formula  symmetry  method  result
AlCuIrPt  No. 216  HSE  density of states N(E) averaged over approximately EF ± 0.2 eV 0.248 states/eV per atom; Fermi velocity averaged over the Fermi surface 8.925 10⁵ m/s
CTaTi₃  No. 221  HSE  density of states N(E) averaged over approximately EF ± 0.2 eV 0.852 states/eV per atom; Hill-averaged shear modulus GH 78.72 GPa; Young's modulus (Voigt–Reuss–Hill average) 206.1 GPa; elastic stiffness constant C11 282.8 GPa; elastic stiffness constant C12 128.6 GPa; elastic stiffness constant C44 79.80 GPa